Calculated properties

rhombohedral BFO, -3% uniaxial deformation along [1-100] / LDA / total magnetic moment per atom 0.0 μB per atom [experiment: BiFeO3 (perovskite): saturation moment per atom 0.01 μB (in a saturating field, 5 K, weak ferromagnetism of canted antiferromagnet, epitaxial film, SQUID magnetometry)]
CaVSi (P4/nmm, tetragonal) / MACE-MPA-0 (machine-learned potential) / volume per atom 21 Å³ per atom
PbCaCu2Se4 (P4/mmm, tetragonal) / MACE-MPA-0 (machine-learned potential) / volume per atom 24 Å³ per atom
ZnSn3O4 (P4mm, tetragonal) / LDA / hole effective mass mh* harmonically averaged over directions 1.060 m₀
LuAuGe (P63mc, hexagonal) / PBEsol (remark: doubtful) / average DOS within approximately ±0.2 eV of the Fermi level 0.148 states/eV per atom
La2YLuO6 (P3m1, trigonal), biaxially strained by -0.75% in the (0001) plane / B3LYP / calculated direct gap Eg,dir 6.235 eV
TlBiS2 (thallium bismuth disulfide) (R-3m, rhombohedral), [11-20] axis strained by -3.6%, remaining dimensions unchanged / PBE (remark: doubtful: the gap is so narrow that the bands may be crossed or inverted) / calculated direct gap Eg,dir 0.174 eV [experiment: unstrained TlBiS2 (R-3m): band gap 0.4 eV]
PbSi3C6 (R3m, rhombohedral) / rev-vdW-DF2 / heat of formation 1.0 eV atom⁻¹